Ru7Rh (space group Fmm2) by r2SCAN meta-GGA => density of states within about 0.2 eV of the Fermi energy 0.792 states/eV per atom
yttrium monosilicide (YSi) (space group Cmcm), on the lattice of YGa by DFT-LDA => density of states within about 0.2 eV of the Fermi energy 0.598 states/eV per atom, average Fermi velocity 4.015 10⁵ m/s
Hf2TaSe4Te2 (space group P3m1) by vdW-DF-cx => density of states within about 0.2 eV of the Fermi energy 0.377 states/eV per atom
CoCuAu8 (space group Cmmm) by r2SCAN+rVV10 (remark: not the ground state; doubtful) => density of states within about 0.2 eV of the Fermi energy 0.250 states/eV per atom
SnAgIn (space group P4/nmm) by sX-LDA => density of states within about 0.2 eV of the Fermi energy 0.338 states/eV per atom
LaPd2Ag3 (space group P6/mmm) by DFT (PBEsol) => density of states within about 0.2 eV of the Fermi energy 0.287 states/eV per atom, GH 44.67 GPa, Young's modulus (Voigt–Reuss–Hill average) 118.7 GPa, elastic stiffness c11 175.0 GPa, elastic stiffness c12 93.65 GPa, elastic stiffness c13 74.29 GPa
white tin (tin), -1.2% biaxial strain in the (100) plane by PBEsol+SOC => density of states within about 0.2 eV of the Fermi energy 0.477 states/eV per atom, average Fermi velocity 12.45 10⁵ m/s
Co3N (space group P6322), -1.5% biaxial strain in the (11-20) plane by DFT (PBEsol) => density of states within about 0.2 eV of the Fermi energy 1.200 states/eV per atom, spin polarization near the Fermi level -40.27 %, maximum local spin moment 0.817 μ_B, ΔE vs. the undeformed cell 5.113 meV/atom, avg. in-plane stress (+ = tension) -6.063 GPa
TiIn (space group P4/mmm), on the lattice of MnIn by HSE06 hybrid DFT => density of states within about 0.2 eV of the Fermi energy 0.557 states/eV per atom, average Fermi velocity 5.148 10⁵ m/s
V3W2Al (space group P4/mmm) by WC => density of states within about 0.2 eV of the Fermi energy 0.753 states/eV per atom
ordered BaZnSi0.5Ge0.5 (space group P-6m2) by PBEsol+D3 => density of states within about 0.2 eV of the Fermi energy 0.338 states/eV per atom
MgRuPdIn (space group F-43m), -2.4% biaxial strain in the (111) plane by r2SCAN+D3(BJ) => density of states within about 0.2 eV of the Fermi energy 0.371 states/eV per atom, average Fermi velocity 6.241 10⁵ m/s, ΔE vs. the undeformed cell 18.62 meV/atom, avg. in-plane stress (+ = tension) -8.153 GPa
V8Rh (space group I4/mmm), +1.2% uniaxial strain along [001] by r2SCAN+SOC => density of states within about 0.2 eV of the Fermi energy 1.097 states/eV per atom
ZrFe4Pd (space group F-43m) by WC => density of states within about 0.2 eV of the Fermi energy 0.928 states/eV per atom, spin polarization near the Fermi level -23.65 %, maximum local spin moment 2.072 μ_B
InGaPSb (space group R3m), +1.2% uniaxial strain along [0001] by r2SCAN meta-GGA => density of states within about 0.2 eV of the Fermi energy 0.060 states/eV per atom, ΔE vs. the undeformed cell 1.296 meV/atom, longitudinal stress in uniaxial tension (+) or compression (−) 1.247 GPa
ordered W0.75Mo0.25 (space group Cmcm) by BLYP => density of states within about 0.2 eV of the Fermi energy 0.479 states/eV per atom
Sc2Zr2Ag (space group I4/mmm) by r2SCAN meta-GGA => density of states within about 0.2 eV of the Fermi energy 1.207 states/eV per atom, direction-averaged ωp 3.632 eV, in-plane Drude plasma frequency 3.882 eV, intraband plasma frequency ωp (E ∥ c) 3.072 eV, ρ0λ averaged over transport directions 11.77 10⁻¹⁶ Ω m², ρλ perpendicular to the c-axis 10.53 10⁻¹⁶ Ω m²
TiTaNbIr (space group F-43m), -0.5% biaxial strain in the (001) plane by WC => density of states within about 0.2 eV of the Fermi energy 0.739 states/eV per atom, average Fermi velocity 3.692 10⁵ m/s, ΔE vs. the undeformed cell 0.924 meV/atom, avg. in-plane stress (+ = tension) -1.951 GPa
ordered In0.25Ga0.75As0.5Sb0.5 (space group R3m), on the lattice of InAl3As2Sb2 by r2SCAN meta-GGA => density of states within about 0.2 eV of the Fermi energy 0.024 states/eV per atom
SrMgPdGe2 (space group I-4m2) by DFT (PBEsol) => density of states within about 0.2 eV of the Fermi energy 0.336 states/eV per atom, GH 43.02 GPa, Young's modulus (Voigt–Reuss–Hill average) 107.8 GPa, elastic stiffness c11 121.2 GPa, elastic stiffness c12 36.81 GPa, elastic stiffness c13 51.04 GPa
YPt5As (space group P4/mmm) by r2SCAN meta-GGA => density of states within about 0.2 eV of the Fermi energy 0.274 states/eV per atom
AgTlGeH6 (space group P312) by BLYP => density of states within about 0.2 eV of the Fermi energy 0.085 states/eV per atom
copper germanium sulfide (Cu2GeS3) (space group Imm2) by DFT-LDA => density of states within about 0.2 eV of the Fermi energy 0.095 states/eV per atom
Au4AgSn3 (space group Pmm2) by DFT (PBEsol) => density of states within about 0.2 eV of the Fermi energy 0.388 states/eV per atom